Compound & Symmetry & Case & Method & Atomic volume [Å³ per atom] \\
\hline
Zr3VC2P2 & P-3m1 & - & r²SCAN & 14.6 \\
TaAs$_2$ & C2/m, no. 12 & uniaxial strain ∥ [010]: +1.5% & SOGGA & 17.6 \\
fcc Ar & - & under 3 GPa pressure & vdW-DF3-opt2 & 26.7 \\
Pt5InGe & P4/mmm & - & LDA & 15.9 \\
Mg$_2$Pb$_3$SSe$_4$ & R3m, no. 160 & - & HSE & 32.6 \\
VNi$_2$Al & P4/mmm, no. 123 & (001) biaxial strain, ε = -2% & r²SCAN & 11.6 \\
SiGeS$_4$ & I$\bar{4}$, no. 82 & (100) biaxial strain, ε = -1% & r²SCAN & 22.8 \\
RuCu$_3$Al$_4$ & Cmmm, no. 65 & - & GGA-PBEsol & 13.0 \\
V2NbGe2 & P4/mbm & - & r²SCAN+SOC & 14.9 \\
SrPdPO6 & P312 & - & SevenNet-0 (machine-learned potential) & 12.9 \\
Fe$_5$Co$_2$Pt$_2$Ni & P4mm, no. 99 & - & GGA-PBEsol & 11.9 \\
MnCo$_3$Al$_2$Ga$_2$ & P4/mmm, no. 123 & P4/mmm-ordered, unlike-pair fraction 8% & GGA-PBEsol & 11.7 \\